Calculations on GaBNSb (Pmm2, no. 25) (on the lattice of AlBNSb) with r²SCAN+rVV10 yield a computed E_g of 0.0 eV.
With HSE06@PBE, we obtain for Ga2O3 (Pbcn, no. 60) a computed E_g of 4.1 eV. Experimentally, Ga2O3 (C2/m) has a band gap of 4.9 eV (direct).